Simulation summary

1. VTaTiO₆ (P4₂nm): PBE calculated density 6.30 g/cm³, formation energy with respect to competing phases 18 meV atom⁻¹, E_coh per atom 6.91 eV/atom, total DOS at the Fermi energy 0.36 per eV per atom
2. LiBO₂ (I4̄2d): r2SCAN calculated density 2.90 g/cm³, E_coh per atom 5.92 eV/atom [measured: LiBO2 (phase not stated): density 2.18 g/cm³ (298 K, monoclinic)]
3. Hg₁₁Te₉ (P3m1): r2SCAN calculated density 7.94 g/cm³, formation energy with respect to competing phases 23 meV atom⁻¹, E_coh per atom 1.43 eV/atom, total DOS at the Fermi energy 0.066 per eV per atom
4. Cs2MgSn4 (F-43m): r2SCAN calculated density 4.35 g/cm³, E_coh per atom 2.56 eV/atom